DFT results

Within r²SCAN ΔSCF on r²SCAN+rVV10 geometries, a W atom (bonded to 6 Cl, and to O of the surface) of intact adsorbed WCl6 on am-HfO2 with a surface OH concentration of 6.7 per nm² (coverage 0.84 × 10¹⁴ cm⁻²) (remark: not checked against measurements; one small patch, and a learned potential made the glass; at best metastable, as a reacted form is lower; a bond of the surface opens; less sure for a transition metal in a compound) is found to have an initial-state term of ΔEB(W 4f7/2) relative to W attached to 6 Cl in WCl6 gas of -1.95 eV.